formula  case  theory  remark  ferroelectric switching barrier [meV per formula unit]
polar o-ZrO2 co-doped on the cation sublattice with Sc (6.25%) and V (6.25%)  stress-free, one quasi-random Zr28Sc2V2O64 cell, uniform polarization reversal with oxygen crossing the cation planes, through Pbcm  HSE06 on r2SCAN+rVV10 geometries  not checked against measurements  148.5